Calculated properties

crystal; system; theory; remark; shortest Co–N bond length, q = +4 [Å]; Co displacement from the ideal lattice site, charge state +4 [Å]; shortest Co–N bond length, q = +3 [Å]; Co displacement from the ideal lattice site, charge state +3 [Å]; shortest Co–N bond length, q = -3 [Å]; Co displacement from the ideal lattice site, charge state -3 [Å]
anosovite-type tantalum(V) nitride; Co replacing Ta, substitutional on Wyckoff letter c (multiplicity 4), nitrogen coordination number 6, mean neighbour distance 2.08 Å; HSE06; this charge state isn't settled; 1.89; 0.90; 1.97; 0.44; 2.02; 0.11